Within hybrid DFT (HSE06), the (10-12) surface of LaAgZnAs2 (P3m1) (ending in As over Ag, from the bulk band edges) is found to have an ionization potential of 4.1 eV. Within DFT (r2SCAN), a (110)-oriented surface of Mn2 S4 Sn1 (Cmmm, No. 65) (top layer half a layer of MnSn, then 2 S, from the bulk band edges) is found to have an ionization potential of 5.6 eV. Within r2SCAN+rVV10, a (110)-oriented surface of Ba4 O1 P2 (Cmce, No. 64) (top layer Ba, then Ba and P, from the bulk band edges) is found to have an ionization potential of 2.5 eV. A (010)-oriented surface of Cu1 Mg1 O4 V1 (Cmcm, No. 63) (top layer 2 O, then Cu, from the bulk band edges) was studied in DFT (r2SCAN), where its ionization potential equals 5.8 eV. The (010) surface of C7H5LaO7S (P-1) (ending in O over 2 H, from the bulk band edges) was studied in r2SCAN+rVV10, where its ionization potential equals 6.7 eV. The (001) surface of BaCaSiS4 (P21/m) (ending in Ba over S, from the bulk band edges) was studied in hybrid DFT (HSE06), where its ionization potential equals 4.0 eV. A (001)-oriented surface of Bi1 Ca1 Cu1 Se3 (P2_1/m, No. 11) (top layer Se, then BiSe, from the bulk band edges) was studied in hybrid DFT (HSE06), where its ionization potential equals 5.4 eV. In experiments on ZnS (phase not stated), the ionisation energy is 7.5 eV. A (10-10)-oriented surface of 10H-zinc sulfide (top layer Zn3S3, then Zn4S4, from the bulk band edges) was studied in DFT (r2SCAN), where its ionization potential equals 6.5 eV. Within r2SCAN+rVV10, a (10-2)-oriented surface of C10H14N2O8P2Zn2 (P2_1/c, No. 14) (top layer H (out of ZnH), then C (out of CPO), N, H, C and H, from the bulk band edges) is found to have an ionization potential of 6.7 eV. The (001) surface of BaCaFeF7 (P2/c) (ending in 3 F over Ba, from the bulk band edges) was studied in hybrid DFT (HSE06), where its ionization potential equals 8.3 eV. Within hybrid DFT (HSE06), a (100)-oriented surface of C12H8Cl2CoN4S2 (P-1, No. 2) (top layer half a layer of H, then CH (out of C2HS), Cl, half a layer of C, CS, H, C, N, HN, C, C, Co, C, C, HN, N, C, H, H, CS, Cl, 2 C, Cl, H, C, C2HS, 2 C, N, 2 H and CHN, from the bulk band edges) is found to have an ionization potential of 5.8 eV. A (01-120)-oriented surface of Al4 Cd1 S1 Sb4 (R3m, No. 160) (top layer Al4Sb4, then CdS, from the bulk band edges) was studied in r2SCAN+rVV10, where its ionization potential equals 4.9 eV.